Computed values

| compound | space group | case | functional | remark | top optical phonon [cm-1] |
|---|---|---|---|---|---|
| cubic perovskite CaTiO3 | - | - | HSE06 | without LO-TO splitting | 587 |
| Cr2InB2 | Cmmm | +4.5% uniaxial strain along [010] | SevenNet-l3i5 (machine-learned potential) | without LO-TO splitting | 962 |
| GaSbNP | P3m1, #156 | constrained to the GaAlNP lattice | PET-OMAD-S (machine-learned potential) | without LO-TO splitting | 624 |
| SnSi3 | Imm2, #44 | uniaxial strain ∥ [001]: -1.6% | r2SCAN | without LO-TO splitting | 472 |
| GeSi8C | R3m, #160 | +1% (10-10) biaxial strain | r2SCAN | without LO-TO splitting | 725 |
| TaAlCo4 | F-43m | on the lattice of TaNiCo4 | PBEsol | without LO-TO splitting | 437 |
| Al3Y | Pm-3m, #221 | constrained to the Mg3Y lattice | r2SCAN | without LO-TO splitting | 177 |
| SrLi2PtPb | I4mm, #107 | - | r2SCAN | without LO-TO splitting | 356 |